First-principles data

Task: estimate the r2SCAN+rVV10 result for the band of the N-H stretch of NH2 bonded to Hf and Si (the lower in wavenumber of 2 such; one mode per cell) at the reacting site after the step N-H* + HfCl4 → N-HfCl3* + HCl on (101) surface of α-cristobalite SiO2 with 4.9 NH2 groups per nm² (1.6 nm² cell) (remark: one of several forms of this termination; the product may have lower forms).
Answer: mean internuclear distance r of the bonds taking part in the stretch 1.023 Å and Cartesian IFC between the bonded atoms in the bond direction 38.3 eV/Å²

Q: What does rev-vdW-DF2 give for the band of the Si-H stretch of SiH3 bonded to Sn (one mode per cell) at the reacting site after the step SiH4(g) → SiH3* + H* (at the two atoms of one dimer (bare Si and bare Sn)) on pristine Si(001)(2×1) (2.4 nm² cell) (remark: the product may have lower forms)?
A: The mean internuclear distance r of the bonds taking part in the stretch is 1.495 Å.

Task: estimate the rev-vdW-DF2 result for the band of the symmetric C-O stretch of O bonded to C and Hf (mixed with the C-C stretch of C bonded to C and two O; skeletal bend at C bonded to C and two O; one mode per cell) at the reacting site after the step OH* + CF3COOH → O2CCF3* + H2O on hydroxylated (-111)-oriented monoclinic HfO2 surface with 2.3 × 10¹⁴ terminal and 2.3 × 10¹⁴ bridging OH per cm² (1.3 nm² cell) (remark: the product may have lower forms).
Answer: mean internuclear distance r of the bonds taking part in the stretch 1.267 Å

Task: estimate the r2SCAN+rVV10 result for the band of the symmetric N-H stretch of NH2 bonded to Si (3 modes per cell) on amorphous Si3N4 with 4.3 NH2 and 4.3 NH per nm² (1.2 nm² cell) (remark: one small patch, and a learned potential made the glass).
Answer: mean internuclear distance r of the bonds taking part in the stretch 1.013 Å and Cartesian IFC between the bonded atoms in the bond direction 41.3 eV/Å²

Q: What does r2SCAN+rVV10 give for the band of the Ge-O stretch of OH bonded to Ge (3 modes per cell) at the reacting site before the step O-H* + SiMe3(NMe2) → O-SiMe3* + HNMe2 on Ge(100)-2×1 saturated with one OH and one H per dimer (OH groups aligned on one side of the row) (1.3 nm² cell)?
A: The mean internuclear distance r of the bonds taking part in the stretch is 1.805 Å and the Cartesian IFC between the bonded atoms in the bond direction is 18.7 eV/Å².